Simulation summary

| Compound | Symmetry | Method | Average imaginary part of the interband relative permittivity (800–2500 nm) |
|---|---|---|---|
| LaNi2Cu3 | P6/mmm | r2SCAN meta-GGA | 59 |
| ScCo2GeC | Cmcm | r2SCAN meta-GGA | 27 |
| Y2AlSn | Amm2 | r2SCAN meta-GGA | 19 |
| Pt9ZnAl2 | P4/mmm | r2SCAN meta-GGA | 25 |